First-principles data

Formula & Space group & System & Theory & Result & expt. \\
\hline
Ba$_{2}$Sn$_{3}$O$_{8}$ & No. 12 & - & r²SCAN & density ρ 5.98 g cm⁻³; ΔE vs. competing phases 46 meV/atom; E$_{coh}$ 5.09 eV per atom & - \\
Mn2Fe5Al & I4/mmm & (116) surface & r²SCAN & surface energy γ 2.36 J/m^2 & - \\
W$_{3}$GaAl$_{3}$Ge$_{2}$ & No. 5 & - & r²SCAN & density ρ 10.45 g cm⁻³; ΔE vs. competing phases 42 meV/atom; E$_{coh}$ 5.10 eV per atom; DOS at the Fermi level 0.26 per eV per atom & - \\
alpha-GaTe & - & - & vdW-DF3-opt2 & density ρ 5.40 g cm⁻³; ΔE vs. competing phases -57 meV/atom & density 5.44 g/cm³ (monoclinic) \\
Y$_{2}$Pd$_{3}$Al$_{5}$ & No. 72 & - & r²SCAN & V/N 18.4 A^3/atom & - \\
MnRhBi2Sb & Cmmm & (010) surface & r2SCAN+rVV10 & work function φ 4.28 eV & - \\
YHf$_{3}$N$_{4}$(0001) surface & No. 194 & - & the study of adsorption in HSE06 (starting from r2SCAN's structures) & hybrid-DFT (HSE06) adsorption energy for *H -1.21 eV; hybrid-DFT (HSE06) adsorption energy for *N -0.51 eV; HSE06 adsorption energy difference ΔE_H* − ΔE_N* -0.69 eV & - \\
Cu2CdSiTe2Se2 & Fmm2 & - & r2SCAN+rVV10 & computed band gap 0.56 eV & - \\
CsZn4(BO3)3 & P2/c & - & HSE06 & computed band gap 4.83 eV & - \\
SrCu$_{2}$Ga$_{3}$ & No. 191 & - & r²SCAN & K$_{0}$ 80 GPa & - \\
Zr4CoCu3 & P4/mmm & - & r²SCAN & V/N 17.1 A^3/atom & - \\
Rb$_{2}$Zn$_{5}$As$_{4}$ & No. 63 & - & HSE06 & computed E$_{g}$ (direct) 1.34 eV; computed E$_{g}$^SOC 0.91 eV & - \\